Computed values

With rSCAN, we obtain for 1T-zirconium ditelluride (-1.6% uniaxial strain parallel to [1-100]) a density of states within about 0.2 eV of the Fermi energy of 0.249 states/eV per atom and an avg. Fermi velocity vF of 4.304 10⁵ m/s. With optB88-vdW, we obtain for CaSnTi2O6 (space group No. 99) (remark: doubtful) a hole eff. mass (directional harmonic avg.) of 0.699 m₀. Calculations on BaNiS2O8 (space group R-3) (on the lattice of BaNiSe2O8) with MS0 yield a net spin moment of 0.17 μ_B/atom. With HSE06, we obtain for Ag3NbSe2Te2 (space group No. 42) a calculated VBM–CBM gap of 1.03 eV. Calculations on MoCo2Al (space group No. 225) (↑↑↓↓ spin order) with r²SCAN yield a density of states within about 0.4 eV of the Fermi energy of 0.583 states/eV per atom, a maximum spin magnetic moment on a single atom of 1.496 μ_B and a ΔE with respect to the parallel-spin start of 99.56 meV per Co atom. With PET-OMat-S (machine-learned potential), we obtain for Li2SrGeS3Se (space group Cm) a B0 of 39 GPa. With LDA, we obtain for TaVPd (space group No. 99) (3 GPa) a density of states within about 0.2 eV of the Fermi energy of 0.898 states/eV per atom. Calculations on Hf5Bi4 (space group No. 87) (-0.8% (001) biaxial strain) with MACE-MPA-0 (machine-learned potential) yield a mean atomic volume of 25.8 A^3/atom. With r²SCAN, we obtain for BaCdNH (space group P63mc) (remark: doubtful: two programs disagree under PBEsol) a ⟨d⟩ from the Cd site to its 5 NNs of 2.488 angstrom. Calculations on AgNbS3 (space group No. 11) with r2SCAN+D3(BJ) yield a strong optical absorption onset E_onset at 10 μm⁻¹ of 1.092 eV, a reflectivity R(λ = 589 nm) of 35.58 %, a n at 589 nm of 3.192, an extinction coefficient κ (λ = 589 nm) of 1.499, a n at 193 nm of 1.583 and an extinction coefficient κ (λ = 193 nm) of 1.749. With PBEsol, we obtain for Ba4Se3 (space group No. 166) a mean atomic volume of 40.0 A^3/atom. Calculations on MgCoFe2B (space group No. 123) with PBEsol (remark: without LO-TO splitting) yield a highest phonon wavenumber at q = 0 (without LO–TO splitting) of 728 1/cm. Calculations on MoSn2S2Se4 (space group No. 156) (3 GPa) with LDA yield a mean atomic volume of 20.4 A^3/atom. With PBEsol, we obtain for Hf2Ir2Co2GaAl (space group No. 115) an a-axis lattice constant of 4.339 angstrom, a cell parameter along the c axis of 6.148 angstrom, a density of 13.71 g/cm^3, a nearest-neighbor distance averaged over all atoms of 2.654 angstrom, a minimum first-shell distance around Ir of 2.648 angstrom and a distance from Ir to its farthest first-shell neighbor of 2.669 angstrom. With HSE06+BSE, we obtain for CsAgC2 (space group P42/mmc) a median optical transition energy E_med of 5.787 eV. With PBEsol, we obtain for BiTeSe3 (space group No. 11) (6 GPa) (remark: doubtful: it relaxed to a cell whose proportions differ from the given one's by over 8%) a reflectivity R(λ = 589 nm) of 60.56 %, a n at 589 nm of 4.670, an extinction coefficient κ (λ = 589 nm) of 3.900, a n at 193 nm of 1.089 and an extinction coefficient κ (λ = 193 nm) of 1.781.